Simulation summary

* a-Al2O3 surface, F surface density 7.2 nm⁻², reaction Al* + 3 F* + SiBr4(g) → Al vacancy + AlF2Br(g) + SiFBr3(g) at a top Al atom (originally bonded to 2 O and 2 F), 1.11 nm² supercell: ωB97M-V//r2SCAN+rVV10 (remark: r2SCAN+rVV10 missed its lab check on which materials etch; one patch of a glass that a learned potential made; the surface is metastable, as it has a lower form) overall reaction energy per atom removed 2.83 eV
* HfO2 [Pca21], interstitial Pd: HSE06 (remark: a lower state may be missing; less sure for a partly filled d or f shell; the host's gap may be too narrow; this method missed its lab check) transition level above valence band (0/-2) 4.81 eV, transition level below conduction band (0/-2) 1.26 eV, transition level above valence band (-2/-4) 5.55 eV, transition level below conduction band (-2/-4) 0.52 eV
* amorphous mixed oxide of indium, gallium and zinc in the atomic proportions 1:2:1, In atom (bonded to 5 O; 3.55 Å from the defect) at an O vacancy holding two H (charge +2; as one H on metal and a hydroxyl; the missing O was bonded to 1 In, 2 Ga and 1 Zn; nearest metals Ga at 1.7 Å, Ga at 2.2 Å, In at 2.4 Å, Zn at 2.5 Å and Zn at 3.6 Å): r2SCAN (remark: not checked against measurements; a learned potential made the glass; without the cell's charged background, about 0.2 eV higher per unit of positive charge; with the core hole its sign may differ) initial-state In 1s binding-energy shift (relative to its element's mean in the defect-free film) -0.06 eV, initial-state In 1s binding-energy shift (relative to the same atom without the defect) -0.10 eV
* adsorbed Ir atom on Si-terminated IrSi(011) (MnP type), non-reconstructed surface, lowest-γ termination: PBEsol (remark: the same calculation in r2SCAN missed its lab check on pure metals' adatoms; the perfect crystal would probably distort at 0 K; a lower path may exist; the crystal distorts easily, so it may depend on the cell) migration barrier (along [100]) 1.78 eV
* Pt-Al compound PtAl [P213], vacancies created by randomly removing Pt atoms, c = 6.2/100 per lattice site, or 12% relative to Pt sites only, static ions, directional average: r2SCAN + Kubo-Greenwood on PBEsol geometries (remark: not checked against measurements; the host has few or slow carriers, so it may be off severalfold; spin-orbit coupling, which is left out, would probably raise it) residual resistivity 130 μΩ cm, residual resistivity per defect concentration 21 μΩ cm per % of sites
* aqueous cleavage of the Si-Si bond of Si(SiH3)(NH2)(OH)-SiH3 (a cluster model of silicon with nitrogen) by OH⁻, associative attack at 1 molar etchant, with 3 more water molecules included explicitly: ωB97M-V/C-PCM//B3LYP-D4 (remark: this method missed its lab check) Gibbs energy of the reactant complex relative to the separated reactants (25 °C) -6.5 kJ/mol, Gibbs energy of the first transition state relative to the separated reactants (Si-O forms, 25 °C) 37.9 kJ/mol, Gibbs energy of the first intermediate relative to the separated reactants (adduct, 25 °C) 6.4 kJ/mol, Gibbs energy of the second transition state relative to the separated reactants (Si-Si breaks, 25 °C) 7.3 kJ/mol, Gibbs energy of the second intermediate relative to the separated reactants (with the bond broken and a new group on the center, 25 °C) -24.4 kJ/mol, Gibbs energy of the third transition state relative to the separated reactants (H transfer, 25 °C) -14.6 kJ/mol
* Ir [Fm-3m], self-supporting film (orientation (110), thickness 2.32 nm), number of atomic layers N = 17: r2SCAN density of states at the Fermi level 1.04 states/(eV atom)
* gaseous V(SH)2, name: bis(sulfanyl)vanadium: ωB97M-V//ωB97X-D3(BJ) (remark: spin-contaminated) change in the cation's energy on relaxing from the neutral's geometry -0.64 eV